DFT results

Within r2SCAN with semicore states, an O atom (bonded to 4 In at 2.09 to 2.27 Å) (the lower in coupling of 2 such) in In2O3 in the amorphous phase (no defects, quench #7) (remark: such values missed their lab check; a learned potential made the glass) is found to have an oxygen-17 quadrupolar coupling C_Q of -1.88 MHz.
Within DFT-r2SCAN, an O atom (bonded to 1 Ga and 3 Zn; 2.95 Å from the defect) at an O vacancy holding two H (charge +2; as one H on metal and a hydroxyl; the missing O was bonded to 2 Ga and 1 Zn; nearest metals Ga at 1.8 Å, Zn at 2.2 Å, Ga at 2.9 Å, Zn at 3.1 Å and Ga at 3.2 Å) in a-Ga-Zn-O (cation ratio Ga:Zn = 1:1) (remark: such values missed their lab check; a learned potential made the glass) is found to have an oxygen-17 quadrupolar coupling C_Q of -1.97 MHz and an EFG asymmetry parameter η of 0.88.
Within DFT-r2SCAN, an O atom (bonded to 2 In and 1 Ga; to 1 In and 2 Ga without the defect; 3.27 Å from the defect) at interstitial H (charge -1; as H on metal; nearest metals In at 1.8 Å, In at 3.0 Å, Ga at 3.1 Å, Ga at 3.2 Å and Ga at 3.2 Å) in amorphous oxide with a metal composition of In:Ga:Zn = 1:4:1 (remark: such values missed their lab check; a learned potential made the glass; usually not the lowest form at this charge; includes a lasting rearrangement of the glass) is found to have an oxygen-17 quadrupolar coupling C_Q of 3.98 MHz and an EFG asymmetry parameter η of 0.69.
An O atom (bonded to 2 Ga and 1 Zn; 2.57 Å from the defect) at an O vacancy holding one H (charge +1; as H on metal; the missing O was bonded to 1 Ga and 3 Zn; nearest metals Zn at 1.7 Å, Zn at 2.1 Å, Ga at 2.7 Å, Zn at 2.7 Å and Ga at 3.5 Å) in amorphous oxide with a metal composition of In:Ga:Zn = 1:3:6 was studied in HSE06 on r2SCAN geometries (remark: such values missed their lab check; a learned potential made the glass), where its oxygen-17 quadrupolar coupling C_Q equals 6.12 MHz.
An O atom (bonded to 2 In and 1 Ga; 2.90 Å from the defect) at an O vacancy (charge +2; the missing O was bonded to 3 In; nearest metals In at 2.5 Å, In at 2.6 Å, In at 2.9 Å, Ga at 3.1 Å and In at 3.2 Å) in a-In-Ga-O (cation ratio In:Ga = 3:1) was studied in LAK on r2SCAN geometries (remark: such values missed their lab check; a learned potential made the glass; includes a lasting rearrangement of the glass), where its oxygen-17 quadrupolar coupling C_Q equals 3.68 MHz.
Within DFT-r2SCAN, an O atom (neighbours Zn at 1.92 Å (which has 3 O), Zn at 1.98 Å (4 O), In at 2.11 Å (5 O), In at 2.57 Å (5 O); 2.47 Å from the defect) at interstitial H (charge -1; as H on metal; nearest metals In at 1.7 Å, Zn at 1.8 Å, In at 2.1 Å, In at 3.3 Å and In at 3.4 Å) in a-In-Zn-O (cation ratio In:Zn = 2:1) (remark: such values missed their lab check; a learned potential made the glass; usually not the lowest form at this charge) is found to have an oxygen-17 quadrupolar coupling C_Q of 3.96 MHz and an EFG asymmetry parameter η of 0.41.
Within LAK on r2SCAN geometries, an O atom (bonded to 3 In and 1 Ga at 1.90 to 2.47 Å) in amorphous In-Ga oxide (In:Ga = 2:1) (defect-free, quenched sample 4) (remark: such values missed their lab check; a learned potential made the glass) is found to have an oxygen-17 quadrupolar coupling C_Q of 2.44 MHz.
Within DFT-r2SCAN, an O atom (bonded to 2 In and 2 Zn; to 1 In and 2 Zn without the defect; 2.81 Å from the defect) at interstitial H (charge -1; as H on metal; nearest metals Zn at 1.5 Å, Zn at 1.8 Å, Zn at 1.9 Å, Zn at 2.9 Å and Zn at 3.4 Å) in amorphous In-Ga-Zn oxide (In:Ga:Zn = 2:1:3) (remark: such values missed their lab check; a learned potential made the glass; usually not the lowest form at this charge; includes a lasting rearrangement of the glass) is found to have an oxygen-17 quadrupolar coupling C_Q of 1.55 MHz and an EFG asymmetry parameter η of 0.46.
Within DFT-r2SCAN, an O atom (bonded to 1 In and 2 Ga; 2.86 Å from the defect) at an O vacancy holding one H (charge +1; as H on metal; the missing O was bonded to 3 Ga; nearest metals Ga at 1.7 Å, Ga at 1.9 Å, Ga at 2.2 Å, In at 3.2 Å and Ga at 3.7 Å) in a-In-Ga-O (cation ratio In:Ga = 1:2) (remark: such values missed their lab check; a learned potential made the glass; includes a lasting rearrangement of the glass) is found to have an oxygen-17 quadrupolar coupling C_Q of 4.64 MHz and an EFG asymmetry parameter η of 0.60.
An O atom (neighbours Zn at 1.91 Å (which has 4 O), Zn at 1.93 Å (4 O), In at 2.08 Å (4 O); 2.58 Å from the defect) at an O vacancy holding two H (charge 0; as two H on metals; the missing O was bonded to 3 In and 1 Zn; nearest metals In at 1.7 Å, Zn at 2.3 Å, In at 2.4 Å, In at 2.7 Å and In at 3.6 Å) in a-In-Zn-O (cation ratio In:Zn = 1:3) was studied in DFT-r2SCAN (remark: such values missed their lab check; a learned potential made the glass; the sign means little, as η is near 1), where its oxygen-17 quadrupolar coupling C_Q equals 5.14 MHz and its EFG asymmetry parameter η equals 0.89.
Within LAK on r2SCAN geometries, an O atom (bonded to 2 In and 1 Ga; 2.89 Å from the defect) at an O vacancy (charge +2; the missing O was bonded to 1 In and 2 Ga; nearest metals Ga at 1.8 Å, In at 1.9 Å, Ga at 2.9 Å, Ga at 3.2 Å and In at 3.7 Å) in amorphous In-Ga oxide (In:Ga = 1:1) (remark: such values missed their lab check; a learned potential made the glass) is found to have an oxygen-17 quadrupolar coupling C_Q of 4.99 MHz.
Within HSE06 on r2SCAN geometries, an O atom (neighbours Ga at 1.93 Å (which has 5 O), Ga at 1.95 Å (5 O), In at 2.08 Å (5 O), Ga at 2.29 Å (5 O); 2.43 Å from the defect) at interstitial H (charge -1; as H on metal; nearest metals Ga at 1.5 Å, In at 2.2 Å, Ga at 2.7 Å, Ga at 3.1 Å and Ga at 3.2 Å) in a-In-Ga-O (cation ratio In:Ga = 1:5) (remark: such values missed their lab check; a learned potential made the glass; usually not the lowest form at this charge) is found to have an oxygen-17 quadrupolar coupling C_Q of 3.03 MHz and an EFG asymmetry parameter η of 0.68.
An O atom (bonded to 1 In and 2 Ga; 2.67 Å from the defect) at an O vacancy with one H 3.1 Å away (charge -1; as H on metal; the missing O was bonded to 2 Ga and 1 Zn; the metals nearest to the vacant site are In at 1.8 Å, Zn at 2.1 Å, Ga at 2.7 Å, In at 3.0 Å and Ga at 3.1 Å) in amorphous oxide with a metal composition of In:Ga:Zn = 1:1:2 was studied in LAK on r2SCAN geometries (remark: such values missed their lab check; a learned potential made the glass; it may ionize in a larger cell; metals trap two of the electrons, and in HSE06 such forms are almost never as stable as charge +1), where its oxygen-17 quadrupolar coupling C_Q equals 5.48 MHz.
An O atom (bonded to 4 In; 3.83 Å from the defect) at an O vacancy holding one H (charge -1; as H on metal; the missing O was bonded to 4 In; nearest metals In at 1.7 Å, In at 1.9 Å, In at 2.6 Å, In at 2.6 Å and In at 4.0 Å) in amorphous oxide with a metal composition of In:Ga:Zn = 10:1:1 was studied in LAK on r2SCAN geometries (remark: such values missed their lab check; a learned potential made the glass; it may ionize in a larger cell; metals trap two of the electrons, and in HSE06 such forms are almost never as stable as charge +1), where its oxygen-17 quadrupolar coupling C_Q equals -3.10 MHz.
Within HSE06 on r2SCAN geometries, an O atom (bonded to 1 Ga and 2 Zn; to 1 In, 1 Ga and 2 Zn without the defect; 3.56 Å from the defect) at an O vacancy holding one H (charge -1; as H on metal; the missing O was bonded to 2 In and 1 Zn; nearest metals In at 1.8 Å, In at 1.9 Å, Zn at 2.2 Å, Ga at 2.8 Å and Ga at 3.0 Å) in InGaZnO4 in the amorphous phase (remark: such values missed their lab check; a learned potential made the glass; the structure isn't a minimum in HSE06; it may ionize in a larger cell; metals trap two of the electrons, and in HSE06 such forms are almost never as stable as charge +1; the sign means little, as η is near 1) is found to have an oxygen-17 quadrupolar coupling C_Q of 3.50 MHz.
An O atom (bonded to 1 In, 1 Ga and 1 Zn at 1.81 to 2.10 Å) in amorphous In-Ga-Zn oxide (In:Ga:Zn = 2:1:1) (defect-free, quenched sample 8) was studied in LAK on r2SCAN geometries (remark: such values missed their lab check; a learned potential made the glass), where its oxygen-17 quadrupolar coupling C_Q equals 4.80 MHz.
An O atom (bonded to 1 Ga and 3 Zn; 3.64 Å from the defect) at interstitial H (charge -1; as H on metal; nearest metals Zn at 1.6 Å, Zn at 1.6 Å, Zn at 2.8 Å, Zn at 2.9 Å and Zn at 3.2 Å) in a-Ga-Zn-O (cation ratio Ga:Zn = 1:5) was studied in HSE06 on r2SCAN geometries (remark: such values missed their lab check; a learned potential made the glass; usually not the lowest form at this charge; includes a lasting rearrangement of the glass), where its oxygen-17 quadrupolar coupling C_Q equals 3.52 MHz.
An O atom (bonded to 1 In and 3 Zn; 2.85 Å from the defect) at an O vacancy holding one H (charge +1; as H on metal; the missing O was bonded to 1 In and 3 Zn; nearest metals Zn at 1.7 Å, Zn at 2.0 Å, Zn at 2.3 Å, In at 2.8 Å and In at 3.1 Å) in a-In-Zn-O (cation ratio In:Zn = 1:2) was studied in LAK on r2SCAN geometries (remark: such values missed their lab check; a learned potential made the glass; includes a lasting rearrangement of the glass), where its oxygen-17 quadrupolar coupling C_Q equals -1.77 MHz.
Within DFT-r2SCAN, an O atom (neighbours Ga at 1.88 Å (which has 4 O), Zn at 2.14 Å (4 O), In at 2.14 Å (5 O), In at 2.18 Å (6 O); 2.6 Å from the defect) at an O vacancy (charge 0; the missing O was bonded to 2 In and 2 Zn; nearest metals Zn at 1.4 Å, Zn at 1.5 Å, In at 2.4 Å, In at 2.6 Å and Zn at 3.6 Å) in amorphous oxide with a metal composition of In:Ga:Zn = 3:1:1 (remark: such values missed their lab check; a learned potential made the glass) is found to have an oxygen-17 quadrupolar coupling C_Q of 3.17 MHz and an EFG asymmetry parameter η of 0.70.
An O atom (bonded to 1 In, 1 Ga and 2 Zn; 3.63 Å from the defect) at interstitial H (charge -1; as a hydroxyl; nearest metals Ga at 2.4 Å, Ga at 2.6 Å, Ga at 2.6 Å, Zn at 2.7 Å and Zn at 2.8 Å) in amorphous oxide with a metal composition of In:Ga:Zn = 1:1:4 was studied in DFT-r2SCAN (remark: such values missed their lab check; a learned potential made the glass; it may ionize in a larger cell; metals trap two of the electrons, and in HSE06 such forms are almost never as stable as charge +1; includes a lasting rearrangement of the glass), where its oxygen-17 quadrupolar coupling C_Q equals -2.39 MHz and its EFG asymmetry parameter η equals 0.77.
Within DFT-r2SCAN, an O atom (bonded to 4 Zn; 3.19 Å from the defect) at an O vacancy with one H 2.2 Å away (charge -1; as H on metal; the missing O was bonded to 4 Zn; the metals nearest to the vacant site are Zn at 1.6 Å, Zn at 1.6 Å, Zn at 1.9 Å, Zn at 2.3 Å and Zn at 3.4 Å) in a-In-Zn-O (cation ratio In:Zn = 1:5) (remark: such values missed their lab check; a learned potential made the glass; it may ionize in a larger cell; metals trap two of the electrons, and in HSE06 such forms are almost never as stable as charge +1) is found to have an oxygen-17 quadrupolar coupling C_Q of 1.69 MHz and an EFG asymmetry parameter η of 0.48.
Within r2SCAN with semicore states, an O atom (bonded to 4 Ga at 1.86 to 2.18 Å) in a-Ga-Zn-O (cation ratio Ga:Zn = 5:1) (no defects, quench #4) (remark: such values missed their lab check; a learned potential made the glass) is found to have an oxygen-17 quadrupolar coupling C_Q of 3.29 MHz.
Within HSE06 on r2SCAN geometries, an O atom (bonded to 1 In, 1 Ga and 1 Zn; to 1 In, 2 Ga and 1 Zn without the defect; 3.15 Å from the defect) at an O vacancy with one H 2.1 Å away (charge -1; as H on metal; the missing O was bonded to 1 In, 1 Ga and 1 Zn; the metals nearest to the vacant site are Zn at 1.5 Å, Ga at 1.6 Å, In at 2.4 Å, Ga at 3.1 Å and Zn at 3.3 Å) in amorphous oxide with a metal composition of In:Ga:Zn = 1:3:2 (remark: such values missed their lab check; a learned potential made the glass; the structure isn't a minimum in HSE06; metals trap two of the electrons, and in HSE06 such forms are almost never as stable as charge +1) is found to have an oxygen-17 quadrupolar coupling C_Q of -3.31 MHz.
Within LAK on r2SCAN geometries, an O atom (bonded to 2 Ga and 1 Zn at 1.83 to 1.92 Å) in a-Ga-Zn-O (cation ratio Ga:Zn = 2:1) (no defects, quench #4) (remark: such values missed their lab check; a learned potential made the glass) is found to have an oxygen-17 quadrupolar coupling C_Q of 2.82 MHz.
An O atom (bonded to 1 In and 3 Zn; to 2 In and 2 Zn without the defect; 3.61 Å from the defect) at an O vacancy (charge +2; the missing O was bonded to 1 In and 3 Zn; nearest metals Zn at 1.9 Å, Zn at 2.4 Å, Zn at 2.4 Å, In at 2.6 Å and Zn at 3.1 Å) in amorphous In-Ga-Zn oxide (In:Ga:Zn = 2:1:2) was studied in HSE06 on r2SCAN geometries (remark: such values missed their lab check; a learned potential made the glass), where its oxygen-17 quadrupolar coupling C_Q equals 3.39 MHz.
An O atom (bonded to 1 In, 1 Ga and 1 Zn; 2.92 Å from the defect) at an O vacancy holding one H (charge -1; as H on metal; the missing O was bonded to 2 In and 2 Ga; nearest metals Ga at 1.7 Å, Ga at 1.9 Å, In at 2.9 Å, In at 3.4 Å and In at 3.4 Å) in amorphous oxide with a metal composition of In:Ga:Zn = 3:2:1 was studied in DFT-r2SCAN (remark: such values missed their lab check; a learned potential made the glass; it may ionize in a larger cell; metals trap two of the electrons, and in HSE06 such forms are almost never as stable as charge +1; includes a lasting rearrangement of the glass), where its oxygen-17 quadrupolar coupling C_Q equals 3.87 MHz and its EFG asymmetry parameter η equals 0.82.
An O atom (bonded to 3 In and 1 Zn; 3.42 Å from the defect) at an O vacancy (charge +2; the missing O was bonded to 1 In, 2 Ga and 1 Zn; nearest metals Zn at 2.2 Å, Ga at 2.3 Å, Ga at 2.4 Å, In at 2.5 Å and Zn at 3.4 Å) in amorphous oxide with a metal composition of In:Ga:Zn = 3:1:2 was studied in LAK on r2SCAN geometries (remark: such values missed their lab check; a learned potential made the glass), where its oxygen-17 quadrupolar coupling C_Q equals -2.57 MHz.
Within DFT-r2SCAN, an O atom (of a hydroxyl; neighbours Ga at 1.87 Å (which has 4 O), Zn at 2.28 Å (3 O), In at 2.41 Å (6 O); H at 0.973 Å; 0.97 Å from the defect) at interstitial H (charge -1; as a hydroxyl; nearest metals Zn at 2.2 Å, Ga at 2.2 Å, In at 2.7 Å, Zn at 2.8 Å and Ga at 3.1 Å) in amorphous oxide with a metal composition of In:Ga:Zn = 1:2:1 (remark: such values missed their lab check; a learned potential made the glass; metals trap two of the electrons, and in HSE06 such forms are almost never as stable as charge +1; the sign means little, as η is near 1) is found to have an oxygen-17 quadrupolar coupling C_Q of 6.06 MHz and an EFG asymmetry parameter η of 0.84.
Within LAK on r2SCAN geometries, an O atom (bonded to 3 In and 1 Zn; 3.29 Å from the defect) at interstitial H (charge -1; as a hydroxyl; nearest metals In at 2.6 Å, In at 2.8 Å, In at 2.8 Å, In at 2.8 Å and In at 2.8 Å) in amorphous In-Zn oxide (In:Zn = 5:1) (remark: such values missed their lab check; a learned potential made the glass; it may ionize in a larger cell; metals trap two of the electrons, and in HSE06 such forms are almost never as stable as charge +1; includes a lasting rearrangement of the glass) is found to have an oxygen-17 quadrupolar coupling C_Q of 2.56 MHz.
Within LAK on r2SCAN geometries, an O atom (bonded to 2 In and 1 Ga; 2.92 Å from the defect) at an O vacancy (charge 0; the missing O was bonded to 1 In and 2 Ga; nearest metals In at 1.6 Å, Ga at 1.8 Å, Ga at 2.1 Å, In at 2.9 Å and In at 3.6 Å) in amorphous In-Ga-Zn oxide (In:Ga:Zn = 2:3:1) (remark: such values missed their lab check; a learned potential made the glass) is found to have an oxygen-17 quadrupolar coupling C_Q of -4.41 MHz.
Within DFT-r2SCAN, an O atom (bonded to 2 In and 2 Zn; 3.35 Å from the defect) at interstitial H (charge +1; as a hydroxyl; nearest metals Zn at 2.4 Å, Zn at 2.4 Å, In at 2.6 Å, Ga at 2.7 Å and In at 2.9 Å) in amorphous In-Ga-Zn oxide (In:Ga:Zn = 5:1:6) (remark: such values missed their lab check; a learned potential made the glass) is found to have an oxygen-17 quadrupolar coupling C_Q of 3.02 MHz and an EFG asymmetry parameter η of 0.45.